Computed values

formula	symmetry	functional	remark	ΔHf [eV atom⁻¹]
CrAuTe₄	#10	DFT-HSE06	not the ground state	-0.28
NiPt₃Al₈	#221	r2SCAN+rVV10	-	-0.81
AlInB₂PAs₃	#8	DFT-r2SCAN	-	-0.05
Y₂ScCu₃	#123	WC	doubtful: it includes the strain energy of another functional's geometry	-0.25
HfV₂In₄	#139	rSCAN	doubtful: it includes the strain energy of another functional's geometry	0.08
Ni₂Ag₅	#12	PET-OMat-S (machine-learned potential)	-	0.17
CdGe₂SiP₄	#42	DFT-HSE06	doubtful: it includes the strain energy of another functional's geometry	-0.03
Na2TlAsSe4	I-42m	r2SCAN-L	-	-0.64
Al₃Ga₂P₃Se₃	#25	DFT-r2SCAN	-	-0.77
Pb₂In₂O₅	#123	DFT (LDA)	-	-1.45
Ga5AlSb6	R3	DFT-r2SCAN	-	-0.23
ZrSnO₄	#7	DFT (LDA)	doubtful: it includes the strain energy of another functional's geometry	-3.01
In₅AsSb₄	#119	DFT-PBEsol	-	-0.09
LiAgCdSiSe3Te	P1	optB88-vdW	-	-0.52
LaPdGe	#109	PET-OMat-S (machine-learned potential)	-	-0.94
KLi₂F₃	#71	SevenNet-l3i5 (machine-learned potential)	-	-2.90
ScCo₄Zn	#216	rev-vdW-DF2	-	-0.22
Tl2PdF3Br	Amm2	GAM	doubtful: it relaxed to a cell whose proportions differ from the given one's by over 8%	-1.48
Ca₃Cd₂As₄	#12	DFT (LDA)	doubtful: it includes the strain energy of another functional's geometry	-0.82
CaSn₂Se₃	#164	PET-MAD-S 1.6 (machine-learned potential)	-	-1.02
Rb₂SnAs₂	#72	r2SCAN+rVV10	-	-0.55
Li₄CdN₂	#166	DFT (LDA)	-	-0.61
Zn₇Se₂Te₅	#12	DFT-PBEsol	-	-0.23
PdAu2In4	R-3m	PET-OMat-S (machine-learned potential)	-	-0.30